Calculated properties

[r²SCAN] strontium copper germanide (Sr₂Cu₃Ge₅) (Ibam): calculated density = 6.36 g/cm³, ΔE vs. competing phases = 35 meV/atom, cohesive energy = 3.82 eV/atom, electronic DOS g(EF) = 0.27 per eV per atom